First-principles data

La2InAl in Imm2, no. 44; r2SCAN meta-GGA; lanthanum 5d occupation number per atom 2.3; barycentre of the filled part of the La 5d band referenced to the Fermi energy -1.44 eV; lanthanum 4f occupation number per atom 0.1; barycentre of the filled part of the La 4f band referenced to the Fermi energy -0.93 eV; indium 5s occupation number per atom 1.1; barycentre of the filled part of the In 5s band referenced to the Fermi energy -5.50 eV
Sr2Co2As2N in C2/m; r2SCAN meta-GGA; nitrogen 2p occupation number per atom 4.4; barycentre of the filled part of the N 2p band referenced to the Fermi energy -4.55 eV
K3Y3RhO8 in R-3m, no. 166; r2SCAN meta-GGA; potassium 3p occupation number per atom 5.9; K 3p-band center vs. VBM (occupied states) -13.15 eV; yttrium 4d occupation number per atom 1.2; Y 4d-band center vs. VBM (occupied states) -3.13 eV; rhodium 4d occupation number per atom 7.0; Rh 4d-band center vs. VBM (occupied states) -3.07 eV
LiAc4PtO8 in Cmmm, no. 65; r2SCAN meta-GGA; oxygen 2p occupation number per atom 4.7; O 2p-band center vs. VBM (occupied states) -1.87 eV
Ba4FeIr2O10 in Cmc2_1, no. 36; r2SCAN+U; barium 5p occupation number per atom 5.9; barycentre of the filled part of the Ba 5p band referenced to the Fermi energy -11.86 eV; iron 3d occupation number per atom 5.7; barycentre of the filled part of the Fe 3d band referenced to the Fermi energy -5.82 eV; iridium 5d occupation number per atom 6.5; barycentre of the filled part of the Ir 5d band referenced to the Fermi energy -4.22 eV
Ba3La2(CO3)5F2 in C2/m; r2SCAN meta-GGA; barium 5p occupation number per atom 6.0; Ba 5p-band center vs. VBM (occupied states) -10.82 eV; lanthanum 5d occupation number per atom 1.1; La 5d-band center vs. VBM (occupied states) -4.05 eV; lanthanum 4f occupation number per atom 0.2; La 4f-band center vs. VBM (occupied states) -2.70 eV
SnBr4 in P21/c; r2SCAN+rVV10; tin 5s occupation number per atom 1.2; Sn 5s-band center vs. VBM (occupied states) -7.53 eV; tin 5p occupation number per atom 1.8; bromine 4p occupation number per atom 5.3; Br 4p-band center vs. VBM (occupied states) -1.21 eV
C17H11Cl6NO4 in P-1; r2SCAN+rVV10; nitrogen 2p occupation number per atom 3.5; N 2p-band center vs. VBM (occupied states) -6.16 eV; chlorine 3p occupation number per atom 5.0; Cl 3p-band center vs. VBM (occupied states) -2.85 eV
C15H11NO3S in P-1, no. 2; r2SCAN+rVV10; nitrogen 2p occupation number per atom 3.4; N 2p-band center vs. VBM (occupied states) -5.67 eV; sulfur 3p occupation number per atom 3.8; S 3p-band center vs. VBM (occupied states) -2.55 eV
Ni2CuIn in I4/mmm, no. 139; r2SCAN meta-GGA; nickel 3d occupation number per atom 9.0; barycentre of the filled part of the Ni 3d band referenced to the Fermi energy -1.59 eV; copper 3d occupation number per atom 9.7; barycentre of the filled part of the Cu 3d band referenced to the Fermi energy -2.98 eV; indium 5s occupation number per atom 1.3; barycentre of the filled part of the In 5s band referenced to the Fermi energy -6.69 eV
NbMoRhIr in Pmmm, no. 47; r2SCAN meta-GGA; niobium 4d occupation number per atom 4.1; barycentre of the filled part of the Nb 4d band referenced to the Fermi energy -2.74 eV; molybdenum 4d occupation number per atom 5.2; barycentre of the filled part of the Mo 4d band referenced to the Fermi energy -2.55 eV; rhodium 4d occupation number per atom 8.2; barycentre of the filled part of the Rh 4d band referenced to the Fermi energy -3.00 eV
Nb6VW5 in Immm, no. 71; r2SCAN meta-GGA; niobium 4d occupation number per atom 4.3; barycentre of the filled part of the Nb 4d band referenced to the Fermi energy -2.10 eV; vanadium 3d occupation number per atom 3.8; barycentre of the filled part of the V 3d band referenced to the Fermi energy -1.43 eV; tungsten 5d occupation number per atom 4.9; barycentre of the filled part of the W 5d band referenced to the Fermi energy -2.00 eV